Simulation summary

Formula  Symmetry  Case  Functional  Remark  Result
a 3-atom Mn cluster on TiN(111), with a full layer of NH in the places of the next N  -  -  r2SCAN+rVV10  an idealized termination; this method missed its lab check; reactions weren't searched for, so a lower one may exist  energy of a surface-bond-breaking form relative to the ground-state intact form -1.85 eV
rhombohedral AlLaO3  R-3c, rhombohedral  silicon at an interstitial site (Si_i), in the lowest-energy configuration along its migration path  PBEsol  rough, as the host's stress is far from linear; depends on the cell's size; a rival form or path lies close; not checked against measurements  lowest eigenvalue of the elastic dipole tensor in charge state 0 (positive for lattice expansion) 19.1 eV; middle principal value of the elastic dipole tensor Pij at q = 0 (positive = expands the crystal) 26.3 eV; largest principal value of the elastic dipole tensor in charge state 0 (positive for lattice expansion) 33.9 eV
amorphous In-Ga-Zn oxide (In:Ga:Zn = 1:3:2)  -  In atom (with a share of the trapped electrons; neighbours O at 2.07, 2.19 and 2.20 Å; nearest metal Ga at 2.54 Å; 2.72 Å from the defect) at interstitial H (charge -1; as a hydroxyl; nearest metals Ga at 2.4 Å, Ga at 2.7 Å, Ga at 2.7 Å, In at 2.7 Å and In at 2.8 Å)  r2SCAN  not checked against measurements; a learned potential made the glass; metals trap two of the electrons, and in HSE06 such forms are almost never as stable as charge +1; without the cell's charged background, about 0.2 eV higher per unit of positive charge; with the core hole its sign may differ  In 1s binding energy shift in the initial-state approximation, relative to the In mean in the pristine film 0.34 eV; In 1s binding energy shift in the initial-state approximation, relative to the same atom without the defect 0.36 eV
bare monoclinic HfO2 (-111) slab  -  band of the rock of CH3 bonded to Si (the highest in wavenumber of 3 such; 2 modes per cell) at the reacting site after the step SiMe2(NMe2)2 → SiMe2(NMe2)* + NMe2*, 1.3 nm² surface cell  r2SCAN+rVV10  not checked against measurements; the product may have lower forms  IR band intensity per simulation cell (electric field along the surface normal) 2.3 km/mol